Calculated properties

Within HSE06, CuAlSi2O6 in R32 is found to have a calculated band-gap energy of 3.07 eV.
MoPt in P-6m2 was studied in PBEsol, where its basal-plane ρλ equals 6.416 10⁻¹⁶ Ω m² and its ρλ figure of merit for c-axis transport equals 6.331 10⁻¹⁶ Ω m².
Ti4Cr in I4/m (+3% biaxial strain in the (001) plane, other dimensions held) was studied in CHGNet 0.3.0 (machine-learned potential), where its E(ε) − E(0) equals 19.30 meV per atom and its average in-plane normal stress (+ tensile, − compressive) equals 5.988 GPa.
BaZrF6 in Cmme (+1.5% biaxial strain in the (001) plane) was studied in optB86b-vdW, where its calculated band-gap energy equals 6.59 eV.
TiSi4C5 in R3m was studied in AM05, where its calculated Eg^dir equals 1.514 eV.
C40 TaGe2 (+0.75% shear strain between [0001] and [1-100]) was studied in PBEsol, where its lowest optical phonon frequency at Γ (imaginary shown as negative) equals 71.44 cm-1.
VTaC in R3m was studied in PBEsol (remark: without LO-TO splitting), where its highest Γ-point phonon frequency equals 706 cm-1.
CsCdTlCl6 in P312 (+1.5% biaxial strain in the (0001) plane) was studied in r2SCAN, where its calculated Eg^dir equals 2.849 eV.
Ca3ZnN2O in P4/mmm was studied in PBEsol, where its heat of formation equals -1.44 eV per atom.
Within MACE-MPA-0 (machine-learned potential), Y3LuB4 in Cm is found to have an average volume per atom of 18.3 Å³ per atom.
FrCsAgAlCl6 in F-43m was studied in PBEsol+SOC (remark: doubtful), where its harmonic average of the effective mass of holes over crystal directions equals 1.151 m_e.
Ca4PbTe5 in I4/mmm (+5.4% shear strain between [100] and [001]) was studied in PBEsol (remark: without LO-TO splitting), where its highest Γ-point phonon frequency equals 185 cm-1.
Hf2N2Se in P63/mmc was studied in r2SCAN, where its electron effective mass m* equals 0.42 m_e.
Within r2SCAN, ZnHg3Se4 in I-42m (remark: without LO-TO splitting) is found to have a highest Γ-point phonon frequency of 201 cm-1.
Within HISS, SrCu2GeSi in I4mm (on the lattice of SrAg2GeSi) is found to have a calculated band-gap energy of 0.00 eV.
Within PBEsol, AuSnSb2 in Cmmm (at 2 GPa) (remark: doubtful) is found to have an average DOS within approximately ±0.2 eV of the Fermi level of 0.440 states/eV per atom.